First-principles data

## MnFePd6 (P4/mmm)
PET-OMat-S (machine-learned potential) results
energy of formation: -0.19 eV per atom

## GaAlAsSb (P3m1)
DFT (PBEsol) results
energy of formation: -0.18 eV per atom

## LiGaSTe (R3m)
DFT (PBEsol) results
energy of formation: -0.77 eV per atom

## zirconium niobium carbide (ZrNb2C3) (P-3m1)
r2SCAN meta-GGA results
remark: doubtful: it includes the strain energy of another functional's geometry
energy of formation: -0.84 eV per atom

## SnGe2S2O4 (P1)
SevenNet-l3i5 (machine-learned potential) results
energy of formation: -1.10 eV per atom

## lanthanum yttrium scandium oxide (LaYSc2O6) (P4/mmm)
SevenNet-0 (machine-learned potential) results
energy of formation: -3.24 eV per atom

## zirconium niobium oxide (ZrNbO4) (P21/m)
DFT (PBE) results
remark: doubtful: it includes the strain energy of another functional's geometry
energy of formation: -2.83 eV per atom

## La-Ag compound LaAg2 (Imma)
DFT (PBEsol) results
energy of formation: -0.28 eV per atom

## Nd-Ni-Al compound Nd6Ni16Al7 (Fm-3m)
DFT (PBE) results
energy of formation: -0.47 eV per atom

## TiTaMo2 (P4/mmm)
PET-OMat-S (machine-learned potential) results
energy of formation: -0.10 eV per atom

## lanthanum copper titanium sulfide (La2CuTiS6) (Fm-3m)
DFT (PBEsol) results
energy of formation: -1.34 eV per atom

## Li2FeSe3 (Cm)
DFT (PBEsol) results
energy of formation: -0.57 eV per atom

## PbSrNF (R3m)
DFT (PBEsol) results
energy of formation: -1.51 eV per atom

## In2Ga4P5As (Cm)
PBE+D3(BJ) results
remark: doubtful: it includes the strain energy of another functional's geometry
energy of formation: -0.28 eV per atom

## ordered In0.25Ga0.75P (Amm2)
SevenNet-0 (machine-learned potential) results
energy of formation: -0.35 eV per atom

## YbTlSSe (R3m)
DFT (PBE) results
remark: doubtful
energy of formation: -1.09 eV per atom

## MoTiS4 (P-3m1)
optB88-vdW results
remark: doubtful: it includes the strain energy of another functional's geometry
energy of formation: -1.24 eV per atom

## TaVN2 (P-6m2)
r2SCAN meta-GGA results
energy of formation: -1.31 eV per atom

## β-antimony(III,V) oxide
DFT (PBE) results
energy of formation: -1.09 eV per atom
lab value: Sb2O4 (phase not stated): formation enthalpy = -907.5 kJ/mol (298 K)

## Ba2Au2CS (P-6m2)
PET-MAD-S 1.6 (machine-learned potential) results
energy of formation: -0.31 eV per atom

## B2 PdBe (Pm-3m)
DFT (PBE) results
energy of formation: -0.57 eV per atom

## chalcopyrite silver gallium diselenide
PBEsol+D3 results
remark: doubtful: it includes the strain energy of another functional's geometry
energy of formation: -0.41 eV per atom
lab value: formation enthalpy = -239.4 kJ/mol (298 K, EMF)

## bismuth germanide (Bi3Ge) (Cm)
DFT (PBE) results
energy of formation: 0.11 eV per atom

## Cd-Y-In compound Cd3Y2In3 (P-6m2)
DFT-LDA results
remark: doubtful: it includes the strain energy of another functional's geometry
energy of formation: -0.12 eV per atom